VCo (Pm-3m), +1.5% uniaxial strain along [111] by HSE06 => calculated band gap 0.00 eV
In$_{2}$Se (C2/m), +2.4% biaxial strain parallel to (100) by PET-OMAD-S (machine-learned potential) => volume 26.6 Å³/atom
ZrCo$_{2}$Si$_{2}$ (I4/mmm), +1.5% biaxial strain parallel to (100) by r2SCAN => calculated band gap 0.00 eV
SnAsTe$_{3}$ (P2$_{1}$/m) by PBEsol => density of states within about 0.2 eV of the Fermi level 0.409 states/eV per atom
Eu2H3Cl (P-3m1), +1.6% biaxial strain in the (0001) plane by LDA => largest spin moment on one atom 6.804 μB
CuAuY$_{2}$ (Fm$\bar{3}$m) by PBEsol => density of states within about 0.2 eV of the Fermi level 0.559 states/eV per atom, mean Fermi velocity 4.393 10⁵ m/s, shear modulus (Hill average) 35.84 GPa, Young's modulus (Hill average) 94.74 GPa, elastic constant C11 130.7 GPa, elastic constant C12 67.51 GPa
Cd$_{2}$GeSe$_{4}$ (P1) by MACE-MPA-0 (machine-learned potential) => volume 29.3 Å³/atom
C5OsSe5 (C2/c), on the lattice of C5FeSe5 by r2SCAN0 => calculated smallest direct gap 2.667 eV
In$_{3}$Cr$_{4}$Hf (P4/mmm) by PBEsol (remark: without LO-TO splitting) => highest zone-center phonon 222 cm-1
ordered Sn$_{0.5}$Ge$_{0.5}$Se$_{0.5}$Te$_{0.5}$ (Pm) by r2SCAN+rVV10 => calculated smallest direct gap 0.813 eV
HfN (P63/mmc), started as NiAs type by PBEsol => density of states within about 0.2 eV of the Fermi level 0.375 states/eV per atom, mean Fermi velocity 4.946 10⁵ m/s, shear modulus (Hill average) 142.0 GPa, Young's modulus (Hill average) 361.3 GPa, elastic constant C11 467.3 GPa, elastic constant C12 130.6 GPa [expt.: HfN (Fm-3m): Young's modulus = 420 GPa (ceramic, 298 K, 5% porosity); HfN (rock salt, Fm-3m): shear modulus = 174 GPa]
PbIn2Te4 (I422) by HSE06 => density 6.474 g/cm³, mean distance to the nearest neighbour 2.910 Å, lattice constant a 8.271 Å, lattice constant c 7.104 Å, mean distance from the Pb site to its 8 nearest neighbours 3.501 Å